orthorhombic LaRh2P2 (space group Cmme, #67)
functional: PBEsol
mean density of states in a window of roughly ±0.4 eV centred on EF: 0.514 states/eV per atom

TiVInC (space group P-3m1)
functional: HSE06
mean density of states in a window of roughly ±0.4 eV centred on EF: 0.398 states/eV per atom

hexagonal ordered ScSe0.5S0.5 (space group P63/mmc, #194), Br(Se) defect, 1 of 8 replaced
functional: PBEsol
mean density of states in a window of roughly ±0.4 eV centred on EF: 0.409 states/eV per atom

tetragonal ordered Zr0.6Ti0.4N (space group I4/mmm, #139)
functional: r2SCAN+D3(BJ)-ATM
mean density of states in a window of roughly ±0.4 eV centred on EF: 0.405 states/eV per atom